Calculated properties

DFT-PBEsol gives orthorhombic TaAg₅Pt₃ (space group #44) an average nearest-neighbor distance around Ag (CN = 12) of 2.843 Å.